When the etch step (*Si)2SiCl2 + HCl(g) → (*Si)SiCl3 + *SiH (HCl breaking the Si-Si back bond; once the site has reacted with 1 HCl) on Si(100)-(2×1), with one H on each dimer atom (1.18 nm² cell) is calculated with transition-state theory on r2SCAN+rVV10 (remark: this method missed its lab check on barriers; a higher saddle may lie on the way; a lower path may exist; other bonds change too), the log10 of the pseudo-first-order rate constant in s⁻¹ per free site, from the gas at 1 Torr and 25 °C is -25.1, the log10 of the pseudo-first-order rate constant in s⁻¹ per free site, from the gas at 1 Torr and 250 °C is -13.0, the log10 of the pseudo-first-order rate constant in s⁻¹ per free site, from the gas at 1 Torr and 600 °C is -6.4 and the log10 of the rate coefficient in s⁻¹ for crossing the activation barrier from the adsorbed state, 25 °C is -18.4.
We ran transition-state theory on rev-vdW-DF2//r2SCAN+rVV10 on the etch step (*O)2SiF2 + COF2(g) → (*O)SiF3 + *OCOF (COF2 breaking the Si-O back bond) on amorphous SiO2 with a surface F coverage of 4.1 nm⁻² (at the silicon atom that originally has 1.56 and 1.58 Å Si-F bonds and 1.60 and 1.61 Å Si-O bonds, losing the 1.61 Å bond, 1.45 nm² per cell) (remark: r2SCAN+rVV10 missed its lab check on barriers; one patch of a glass that a learned potential made; one site of one small amorphous model; the surface is metastable, as it has a lower form) and found that its common logarithm of the rate in s⁻¹ per empty site for crossing the barrier from the gas at 1 Torr and 25 °C is -23.0, its common logarithm of the rate in s⁻¹ per empty site for crossing the barrier from the gas at 1 Torr and 250 °C is -12.8, its common logarithm of the rate in s⁻¹ per empty site for crossing the barrier from the gas at 1 Torr and 600 °C is -7.2, its log₁₀[k(25 °C)/s⁻¹] for reaction from the adsorbed complex is -16.9, its log₁₀[k(250 °C)/s⁻¹] for reaction from the adsorbed complex is -5.1 and its log₁₀[k(600 °C)/s⁻¹] for reaction from the adsorbed complex is 1.3.
We ran transition-state theory on HSE06-D3(BJ)//r2SCAN+rVV10 on the reaction Ge2H6(g) → GeH3* + GeH3* (dissociative adsorption; GeH3 goes to the Ge atom and GeH3 to the Si atom) at the two atoms of one dimer (bare Ge and bare Si) on otherwise H-covered Ge(001)-2×1 (2.56 nm² cell) (remark: r2SCAN+rVV10 missed its lab check on barriers) and found that its lg(r/s⁻¹) per free surface site, gas → TS, 1 Torr, 300 °C is 0.4, its lg(r/s⁻¹) per free surface site, gas → TS, 1 Torr, 400 °C is 0.6, its lg(r/s⁻¹) per free surface site, gas → TS, 1 Torr, 500 °C is 0.7, its lg(k/s⁻¹), adsorbed state → TS, at 300 °C is 5.2, its lg(k/s⁻¹), adsorbed state → TS, at 400 °C is 6.2 and its lg(k/s⁻¹), adsorbed state → TS, at 500 °C is 7.0.